intermetallic Hf2CrNi (space group P4/mmm), lattice fixed to that of Hf2CrPt by SevenNet-0 (machine-learned potential) (remark: doubtful: it relaxed to a cell whose proportions differ from the given one's by over 8%) → elastic constant C44 22.72 GPa, Poisson's ratio (Hill average) 0.380, longitudinal speed of sound in a polycrystal 3.797 km/s, transverse speed of sound in a polycrystal 1.672 km/s, elastic Debye temperature 216.5 K
CuScSeTe (space group R3m) by PET-OMat-S (machine-learned potential) → elastic constant C44 3.91 GPa, Poisson's ratio (Hill average) 0.419, longitudinal speed of sound in a polycrystal 3.575 km/s, transverse speed of sound in a polycrystal 1.333 km/s, elastic Debye temperature 149.3 K
silver molybdenum telluride Ag4MoTe4 (space group I-42m) by PET-OMat-S (machine-learned potential) → elastic constant C44 9.70 GPa, Poisson's ratio (Hill average) 0.377, longitudinal speed of sound in a polycrystal 2.655 km/s, transverse speed of sound in a polycrystal 1.182 km/s, elastic Debye temperature 127.4 K
FeCu8 (space group I4/mmm) by EAM (force field) → elastic constant C44 74.28 GPa, Poisson's ratio (Hill average) 0.354, longitudinal speed of sound in a polycrystal 4.720 km/s, transverse speed of sound in a polycrystal 2.245 km/s, elastic Debye temperature 329.7 K
gallium sulfide GaS (space group P-3m1) by PET-OMAD-S+D3(BJ) (machine-learned potential) → elastic constant C44 18.19 GPa, Poisson's ratio (Hill average) 0.240
Ga4N2AsSb (space group P3m1) by MACE-MPA-0 (machine-learned potential) → elastic constant C44 10.13 GPa, Poisson's ratio (Hill average) 0.334, longitudinal speed of sound in a polycrystal 3.586 km/s, transverse speed of sound in a polycrystal 1.792 km/s, elastic Debye temperature 227.6 K
WTa5Al2 (space group P-4m2) by EAM (force field) → elastic constant C44 41.54 GPa, Poisson's ratio (Hill average) 0.343, longitudinal speed of sound in a polycrystal 4.399 km/s, transverse speed of sound in a polycrystal 2.150 km/s, elastic Debye temperature 273.1 K
cadmium magnesium sulfide Cd2Mg5S7 (space group R3m) by MACE-MPA-0 (machine-learned potential) → elastic constant C44 15.44 GPa, Poisson's ratio (Hill average) 0.354, longitudinal speed of sound in a polycrystal 5.288 km/s, transverse speed of sound in a polycrystal 2.517 km/s, elastic Debye temperature 291.9 K
Al3Ga3P2As4 (space group P3m1) by PET-MAD-S 1.6 (machine-learned potential) → elastic constant C44 35.41 GPa, Poisson's ratio (Hill average) 0.249, Vickers hardness (empirical estimate) 6.492 GPa, longitudinal speed of sound in a polycrystal 5.606 km/s, transverse speed of sound in a polycrystal 3.242 km/s, elastic Debye temperature 382.1 K
Cd5HgSSe5 (space group P3m1) by PET-MAD-S 1.6 (machine-learned potential) → elastic constant C44 13.71 GPa, Poisson's ratio (Hill average) 0.351, longitudinal speed of sound in a polycrystal 3.495 km/s, transverse speed of sound in a polycrystal 1.673 km/s, elastic Debye temperature 183.6 K
ThMn12-type LaFe12 by PET-OMat-S (machine-learned potential) → elastic constant C44 55.08 GPa, Poisson's ratio (Hill average) 0.225, longitudinal speed of sound in a polycrystal 4.384 km/s, transverse speed of sound in a polycrystal 2.610 km/s, elastic Debye temperature 362.9 K
strontium molybdenum iron phosphide SrMoFeP2 (space group I-4m2) by PET-OMat-S (machine-learned potential) → elastic constant C44 31.35 GPa, Poisson's ratio (Hill average) 0.333, longitudinal speed of sound in a polycrystal 4.516 km/s, transverse speed of sound in a polycrystal 2.258 km/s, elastic Debye temperature 284.3 K